Formula	Symmetry	System	Method	Remark	Result	measured
ScNbFe4	P-6m2, No. 187	-	revPBE	doubtful: it includes the strain energy of another functional's geometry	enthalpy of formation -0.18 eV/atom	-
Ge2Si3C3Sn2	R3m	-	rev-vdW-DF2	-	volume per atom 16.7 Å³/atom	-
InTe	P-6m2, No. 187	-	PBE+D3(BJ)	-	lowest zone-centre optic mode frequency (negative when imaginary) 19.92 cm-1	-
YNbN2S	P-6m2, No. 187	uniaxial [0001] strain of -0.5%	GGA-PBEsol	without LO-TO splitting	maximum zone-center phonon frequency (no LO-TO splitting) 806 cm-1	-
Li2PtO2	Immm, No. 71	-	MACE-MPA-0 (machine-learned potential)	-	bulk elastic modulus 101 GPa	-
InGaAl2Se6	P-3m1, No. 164	-	LDA	-	enthalpy of formation -0.58 eV/atom	-
Nb2CN	R-3m, No. 166	-	LDA	doubtful: it includes the strain energy of another functional's geometry	relative energy vs. P4/mmm ordering -23.32 meV atom⁻¹	-
Fe3P2O10	C2/m, No. 12	-	MACE-MPA-0 (machine-learned potential)	-	volume per atom 11.9 Å³/atom	-
WO3	P-421m	+2.4% biaxial strain in the (001) plane	BLYP	-	theoretical minimum direct band gap 1.665 eV	unstrained WO3 (P21/c): smallest direct gap = 3.5 eV (direct optical gap, photoelectrochemical)
SnSSe	-	sheet, +1% biaxial strain in its plane	GGA-PBEsol	-	energy relative to the unstrained structure 2.009 meV atom⁻¹; mean in-plane 2D stress (positive = tensile) 0.821 N/m	-
InGa2ScN4	P-42m, No. 111	-	GFN1-xTB (tight binding)	-	volume per atom 11.9 Å³/atom	-
Ba2SnTiO6	P4/mmm, No. 123	uniaxial [100] strain of +0.5%	GGA-PBEsol	-	c-axis lattice parameter 8.088 angstrom; mass density 6.642 g/cm^3; mean NN distance 2.166 angstrom; shortest O–X distance (X in the first shell) 1.944 angstrom; maximum first-shell O–neighbour separation r_max 2.099 angstrom; mean ε_trans -0.123 %	-
ordered Zn0.5Hg0.5S	P-4m2, No. 115	-	GLLB-SC	-	orientationally averaged effective hole mass (harmonic average) 0.274 m0	-
CuPt-ordered In2SbAs	R3m	-	GGA-PBE	-	volume per atom 33.0 Å³/atom	-
Ga2NAs	P3m1, No. 156	at p = 5 GPa	PET-MAD-S 1.6 (machine-learned potential)	-	volume per atom 16.0 Å³/atom	-
ZrSiGeO6	P2, No. 3	-	rigid-ion Morse (force field)	-	lowest zone-centre optic mode frequency (negative when imaginary) -38.61 cm-1	-